Formula  Symmetry  System  Theory  c44 [GPa]  Voigt-Reuss-Hill Poisson ratio ν_VRH  Polycrystalline longitudinal sound velocity [km/s]  Transverse sound velocity v_t of the polycrystalline aggregate [km/s]  Elastic Debye temperature θ_D [K]
Mn6CAs2  #162  at 10 GPa  MACE-MPA-0 (machine-learned potential)  42.02  0.368  5.964  2.723  406.3
Ti4InCN2  P-6m2  -  GFN1-xTB (tight binding)  123.3  0.264  7.770  4.399  672.2